MACE-MPA-0 (machine-learned potential) run on ordered Sn0.5Si0.5O2 (space group Cmmm), neutral Sn-site vacancy, under +1% of biaxial strain in the (001) plane ({001} on the underlying tetragonal axes), 24-atom cell, from the pure elements finished: formation energy = 8.32 eV
PBE run on C40 tantalum disilicide, (0001) facet, 8.7 Å film finished: electronic density of states near the Fermi level (within about 0.2 eV) = 0.725 states/eV per atom
r2SCAN run on ordered Cd0.5Hg0.5Br2 (space group P-4m2), Ag substitutional on Cd, under +2% of biaxial strain in the (001) plane, 1 in 4 finished: total magnetic moment per cell = 0.961 μB, maximum site-projected spin moment = 0.202 μB
SevenNet-0 (machine-learned potential) run on ordered In0.5Ga0.5P0.5Sb0.5 (space group Pmm2), neutral Ga antisite on the P site, under -1.6% of biaxial strain in the (001) plane (on the ordered crystal's own axes), 32-atom cell, from the pure elements finished: formation energy = 0.88 eV
mBJ run on ordered Si0.5Ge2.5N4 (space group Pm), neutral Ge-site vacancy (site 1 of 5), 28-atom cell finished: total magnetic moment per cell = 4 μB, maximum site-projected spin moment = 0.623 μB
r2SCAN run on ordered In0.5Ga0.5Se0.5Te0.5 (space group R3m) finished: theoretical bandgap energy = 0.93 eV
r2SCAN run on Ni2Pt2CoFe5 (space group Pmm2) finished: electronic density of states near the Fermi level (within about 0.4 eV) = 0.697 states/eV per atom, near-EF spin polarization = -59.46 %, maximum site-projected spin moment = 3.120 μB
PBEsol run on copper (Cu), (110) facet, 8.8 Å film (remark: doubtful) finished: electronic density of states near the Fermi level (within about 0.2 eV) = 0.316 states/eV per atom
LAK run on Nb3TiZr2 (space group P-6m2) (remark: doubtful: it includes the strain energy of another functional's geometry) finished: E_mix (ref. ZrTi2 and ZrNb2, both P-6m2) = 19.77 meV/atom
PBEsol run on CuNiSi (space group F-43m), (110) facet, 3.8 Å film finished: surface energy γ = 1.57 J/m²
PET-OMat-S (machine-learned potential) run on Ni2Pd (space group P-3m1) finished: bulk modulus = 187 GPa
PBE+D3(BJ) run on Ti2CO2 (space group I-4m2), sheet, 3 layers finished: cleaving energy = 0.58 J/m²
revPBE run on ordered Na0.5Li0.5Cl (space group P4/mmm), (110) facet, 10.7 Å film (remark: doubtful: it includes the strain energy of another functional's geometry) finished: surface energy γ = 0.00 J/m²
PBEsol run on MgZnO2 (space group P3m1) finished: volume per atom = 11.8 A^3/atom
PBE run on Zr3PbO4F6 (space group Fm-3m), neutral native O interstitial, 28-atom cell, from the pure elements (remark: doubtful: it includes the strain energy of another functional's geometry) finished: formation energy = 2.88 eV
HSE06 run on Mo2CdCaO8 (space group I-4), Ta substitutional on Mo (site 2 of 2), 1 in 4 finished: theoretical largest spacing between adjacent energy levels near the Fermi level = 3.494 eV, theoretical E_gap (HOMO-LUMO) = 0.000 eV, total magnetic moment per cell = 1 μB, maximum site-projected spin moment = 0.167 μB